## amorphous Al22.2Sr22.2O55.6
r2SCAN+rVV10 results
remark: a learned potential made the glass
mass per unit volume: 3.792 g/cm³
elastic modulus (E): 77.5 GPa
average coordination number of the cations: 5.21
mean bond distance: 2.262 angstrom
energy of formation: -3.22 eV per atom

## amorphous CoZrMoFe (atomic ratio Co:Zr:Mo:Fe = 69:16:9:6)
r2SCAN results
remark: a learned potential made the glass
mass per unit volume: 8.495 g/cm³
⟨CN⟩: 12.5
mean bond distance: 2.659 angstrom
energy of formation: 0.0394 eV per atom

## amorphous Si19.9P9.6Y2.6O67.8
r2SCAN+rVV10 results
remark: a learned potential made the glass
mass per unit volume: 2.523 g/cm³
elastic modulus (E): 58.9 GPa
average coordination number of the cations: 4.17
mean bond distance: 1.673 angstrom
energy of formation: -2.81 eV per atom

## amorphous CoZrB (atomic ratio Co:Zr:B = 78:7:15)
r2SCAN results
remark: a learned potential made the glass
mass per unit volume: 8.277 g/cm³
⟨CN⟩: 12.2
mean bond distance: 2.482 angstrom
energy of formation: -0.00569 eV per atom

## amorphous Hf19.4Y11.8Ta3.5O65.3
r2SCAN+rVV10 results
remark: a learned potential made the glass
mass per unit volume: 7.996 g/cm³
elastic modulus (E): 129 GPa
average coordination number of the cations: 6.45
mean bond distance: 2.170 angstrom
energy of formation: -3.72 eV per atom

## amorphous FeSiB (atomic ratio Fe:Si:B = 84:6:10)
r2SCAN results
remark: a learned potential made the glass
mass per unit volume: 7.275 g/cm³
⟨CN⟩: 12.3
mean bond distance: 2.524 angstrom
energy of formation: 0.0327 eV per atom

## amorphous Si27.3Al8B6.7O20.3N37.7
r2SCAN+rVV10 results
remark: a learned potential made the glass
mass per unit volume: 2.800 g/cm³
elastic modulus (E): 181 GPa
average coordination number of the cations: 3.87
mean bond distance: 1.705 angstrom
energy of formation: -1.65 eV per atom

## amorphous Al24.4Sc15.6O60
r2SCAN+rVV10 results
remark: a learned potential made the glass
mass per unit volume: 3.438 g/cm³
elastic modulus (E): 142 GPa
average coordination number of the cations: 5.10
mean bond distance: 1.946 angstrom
energy of formation: -3.45 eV per atom

## amorphous Ta22.6Y8.4O69
r2SCAN+rVV10 results
remark: a learned potential made the glass
mass per unit volume: 7.192 g/cm³
elastic modulus (E): 92.9 GPa
average coordination number of the cations: 6.02
mean bond distance: 2.078 angstrom
energy of formation: -3.25 eV per atom

## amorphous WSi (atomic ratio W:Si = 62:38)
r2SCAN results
remark: a learned potential made the glass
mass per unit volume: 13.83 g/cm³
⟨CN⟩: 12.1
mean bond distance: 2.773 angstrom
energy of formation: 0.125 eV per atom

## amorphous Y14.7Hf11.7Al11.3O62.3
r2SCAN+rVV10 results
remark: a learned potential made the glass
mass per unit volume: 6.162 g/cm³
elastic modulus (E): 129 GPa
average coordination number of the cations: 5.88
mean bond distance: 2.130 angstrom
energy of formation: -3.64 eV per atom

## amorphous Hf29.1Y5.1O65.8
r2SCAN+rVV10 results
remark: a learned potential made the glass
mass per unit volume: 8.892 g/cm³
elastic modulus (E): 137 GPa
average coordination number of the cations: 6.40
mean bond distance: 2.133 angstrom
energy of formation: -3.76 eV per atom

## amorphous Si22.5Al10.1Mg3.6O63.8
r2SCAN+rVV10 results
remark: a learned potential made the glass
mass per unit volume: 2.533 g/cm³
elastic modulus (E): 83.0 GPa
average coordination number of the cations: 4.18
mean bond distance: 1.723 angstrom
energy of formation: -3.00 eV per atom

## amorphous Sb30Te65Se5
r2SCAN+rVV10 results
remark: a learned potential made the glass
mass per unit volume: 5.872 g/cm³
elastic modulus (E): 21.1 GPa
⟨CN⟩: 2.66
mean bond distance: 2.901 angstrom
energy of formation: 0.0131 eV per atom

## amorphous Zr24.2La9.5Hf6O31.3N28.9
r2SCAN+rVV10 results
remark: a learned potential made the glass
mass per unit volume: 6.267 g/cm³
elastic modulus (E): 124 GPa
average coordination number of the cations: 5.82
mean bond distance: 2.245 angstrom
energy of formation: -2.68 eV per atom

## amorphous ZrNi (atomic ratio Zr:Ni = 66:34)
r2SCAN results
remark: a learned potential made the glass
mass per unit volume: 7.130 g/cm³
⟨CN⟩: 12.3
mean bond distance: 2.988 angstrom
energy of formation: -0.192 eV per atom